DFT results

crystal & symmetry & case & method & remark & volume [Å³ per atom] \\
\hline
Sr2TiHfO6 & P4/mmm & - & DFT-PBE & - & 13.3 \\
InGa2AlO6 & R3 & +1.5% uniaxial strain along [0001] & DFT-PBEsol & - & 10.2 \\
WMo2S6 & Cm & +1.5% uniaxial strain along [010] & optB88-vdW & - & 18.6 \\
SnWO5 & Pmn21 & - & PET-OMat-S (machine-learned potential) & doubtful & 14.6 \\